First-principles data

compound, case, functional, remark, neutral F removal energy at frozen geometry [eV]
dimerized Si(100) (2×1) with a single F chemisorbed on every dimer atom, "recoil ejection of F from the surface, kick along the outward normal to the F atom, which has 1 F-Si bond to the surface and is outermost, 1.18 nm² cell at 0 K", HSE06 on r²SCAN geometries, the same calculation in r2SCAN missed its lab check on differences between elements' cohesive energies, 5.61